Q: What does DFT (PBEsol) give for the (010) W3CrB4 surface [Imm2] (7.7 Å film)?
A: The near-Fermi-level density of states (DOS, window half-width ≈ 0.2 eV) is 0.639 states/eV per atom, the spin polarization near the Fermi level is 2.07 % and the largest on-site spin moment is 0.958 Bohr magnetons.

Q: What does DFT (PBEsol) give for the (0001) MnPt2Ni9 surface [P-3m1] (12.4 Å film)?
A: The near-Fermi-level density of states (DOS, window half-width ≈ 0.2 eV) is 1.388 states/eV per atom, the spin polarization near the Fermi level is -56.62 % and the largest on-site spin moment is 3.391 Bohr magnetons.

Q: What does HSE12 give for La3Ni4Si2 [C2/m]?
A: The near-Fermi-level density of states (DOS, window half-width ≈ 0.2 eV) is 0.529 states/eV per atom.

Q: What does DFT (PBEsol) give for the (10-10) TaIrAl surface [P-62m] (6.4 Å film)?
A: The near-Fermi-level density of states (DOS, window half-width ≈ 0.2 eV) is 0.863 states/eV per atom.

Task: estimate the v2-sregTM result for CaAu4Cd2 [I4/mmm].
Answer: near-Fermi-level density of states (DOS, window half-width ≈ 0.2 eV) 0.282 states/eV per atom

Q: What does DFT (PBEsol) give for Sr4Ag [Fdd2]?
A: The near-Fermi-level density of states (DOS, window half-width ≈ 0.2 eV) is 0.918 states/eV per atom.

Task: estimate the TM result for a slab cut parallel to the (11-20) plane of MgScIr2Ga2 (about 9 Å thick) (remark: doubtful).
Answer: near-Fermi-level density of states (DOS, window half-width ≈ 0.2 eV) 0.442 states/eV per atom

Q: What does HISS give for the (010) surface of Ba6O5F [C2/m] (17.4 Å film)?
A: The near-Fermi-level density of states (DOS, window half-width ≈ 0.2 eV) is 0.257 states/eV per atom.

Q: What does HSE12s give for a (100) film of CaRuCuSi2 (about 8 Å thick, with Mg for the outermost Ca)?
A: The near-Fermi-level density of states (DOS, window half-width ≈ 0.2 eV) is 0.476 states/eV per atom.

Q: What does r2SCAN meta-GGA give for CrB-type VB?
A: The near-Fermi-level density of states (DOS, window half-width ≈ 0.2 eV) is 0.281 states/eV per atom and the average vF is 4.147 10⁵ m/s.

Q: What does r2SCAN meta-GGA give for the (001) Pd3CuZn surface [Cmcm] (4.0 Å film)?
A: The near-Fermi-level density of states (DOS, window half-width ≈ 0.2 eV) is 0.588 states/eV per atom.

Task: estimate the DFT (PBEsol) result for a slab cut parallel to the (110) plane of TaOsSb (about 13 Å thick (on the ordered crystal's own axes), with As for the outermost Sb).
Answer: near-Fermi-level density of states (DOS, window half-width ≈ 0.2 eV) 0.348 states/eV per atom

Task: estimate the HSE03 result for NbMoGe4 [C2/m].
Answer: near-Fermi-level density of states (DOS, window half-width ≈ 0.2 eV) 0.265 states/eV per atom

Q: What does r2SCAN meta-GGA give for the (001) triclinic IrTe2 surface (8.5 Å film)?
A: The near-Fermi-level density of states (DOS, window half-width ≈ 0.2 eV) is 0.676 states/eV per atom.

Task: estimate the DFT (PBEsol) result for the (010) surface of Cu2InSe2S [Cc] (5.9 Å film).
Answer: near-Fermi-level density of states (DOS, window half-width ≈ 0.2 eV) 0.825 states/eV per atom

Q: What does r2SCAN meta-GGA give for the (010) Ca6Pt5Ag surface [Cmmm] (7.3 Å film) (remark: doubtful: the k-mesh, or the interpolation on it, may be too coarse)?
A: The near-Fermi-level density of states (DOS, window half-width ≈ 0.2 eV) is 0.250 states/eV per atom.